First-principles data

DFT (PBEsol) gives the manganese cobalt arsenide MnCoAs4 (P2/m) (+2% isotropic strain within the (001) plane) a N(E) within ~0.2 eV of EF of 0.492 states/eV per atom, a DOS spin polarization near EF of -63.00 %, a largest local magnetic moment (spin contribution) of 0.699 μB, a total energy per atom referenced to zero strain of 12.55 meV per atom and a mean in-plane stress σ∥ (positive = tensile) of 6.345 GPa.

DFT (PBE) gives MgLaHg2 (Fm-3m) (+2% uniaxial strain along [110]) a N(E) within ~0.2 eV of EF of 0.499 states/eV per atom, an average electron speed at the Fermi level of 7.111 10⁵ m/s, a total energy per atom referenced to zero strain of 1.603 meV per atom and a tension-positive uniaxial stress of 1.040 GPa.

PBE+D3(BJ) predicts that FeSe2 (P63/mmc) has a N(E) within ~0.2 eV of EF of 0.547 states/eV per atom, a DOS spin polarization near EF of 9.95 %, an arithmetic mean of the Voigt and Reuss shear moduli of 23.95 GPa, a Hill-averaged Young's modulus of 61.81 GPa, a largest local magnetic moment (spin contribution) of 1.873 μB and a ΔE relative to Pnnm of 207.7 meV per atom.

r2SCAN+rVV10 gives ScGeSbTe4 (R3m) (remark: doubtful) a N(E) within ~0.2 eV of EF of 0.053 states/eV per atom.

r2SCAN meta-GGA gives Cd3In (Immm) (+1.6% uniaxial strain along [100], other dimensions held) a N(E) within ~0.2 eV of EF of 0.300 states/eV per atom and an average electron speed at the Fermi level of 12.84 10⁵ m/s.

DFT (PBE) gives the iron cobalt nickel boride Fe2CoNiB2 (Fmm2) a N(E) within ~0.2 eV of EF of 0.982 states/eV per atom, a DOS spin polarization near EF of -24.70 % and a largest local magnetic moment (spin contribution) of 1.608 μB.

DFT (PBEsol) gives the titanium hafnium molybdenum carbide Ti2HfMoC4 (C2/m) (under uniaxial strain of +2.4% in the [010] direction, other dimensions fixed) a N(E) within ~0.2 eV of EF of 0.325 states/eV per atom, a total energy per atom referenced to zero strain of 9.703 meV per atom and a tension-positive uniaxial stress of 12.27 GPa.

LDA (VWN) predicts that intermetallic Ru7Pt (Im-3m) (keeping the Ru7Co lattice) has a N(E) within ~0.2 eV of EF of 1.962 states/eV per atom.

TPSS gives intermetallic CeTi (R-3m) a N(E) within ~0.2 eV of EF of 2.564 states/eV per atom and an average electron speed at the Fermi level of 2.335 10⁵ m/s.

WC predicts that intermetallic IrAl (Pm-3m) (keeping the NiAl lattice) has a N(E) within ~0.2 eV of EF of 0.183 states/eV per atom and an average electron speed at the Fermi level of 5.716 10⁵ m/s.

DFT (PBEsol) gives LaRh2B2C (I4/mmm) a N(E) within ~0.2 eV of EF of 0.386 states/eV per atom.

DFT-LDA gives ordered Si0.5Ge0.3Sn0.2 (R3m) (under uniaxial strain of -2.4% in the [0001] direction) a N(E) within ~0.2 eV of EF of 0.040 states/eV per atom, a total energy per atom referenced to zero strain of 6.267 meV per atom and a tension-positive uniaxial stress of -3.645 GPa.